Calculated properties

A defect pair of a C atom occupying a N lattice site and a Mg atom occupying a B lattice site in c-boron nitride (charge -1, spin 1/2, about C3v symmetry, nucleus: B with 4 N at 1.56 to 1.57 Å, 2.71 Å from the atom with the most spin, mean of 3 alike) was studied in r²SCAN on HSE06 geometries, where its nuclear quadrupole coupling constant of ¹¹B equals 0.08 MHz and its net unpaired spin inside the atomic Voronoi polyhedron equals -0.001 electrons.